- baddeleyite-type hafnium oxide: PBE (remark: doubtful: it includes the strain energy of another functional's geometry) energy relative to the Pca21 phase -26.55 meV/atom